Calculated properties

Q: What does DFT-r2SCAN give for PdLaGe$_2$Si [I4mm]?
A: The unit-cell edge length a is 4.480 angstrom, the unit cell dimension c is 9.752 angstrom, the volumetric mass density is 7.105 g/cm^3, the mean nearest-neighbour distance is 2.609 angstrom and the minimum interatomic distance is 2.383 angstrom.

Task: estimate the MS-PBEl result for a bismuth-for-molybdenum substitution (BiMo) (next to 4 S and 2 Se) in Mo$_3$Ta$_2$S$_5$Se$_5$ [P1] (1 in 6).
Answer: DOS near E$_F$ (about ±0.4 eV) 0.412 states/eV per atom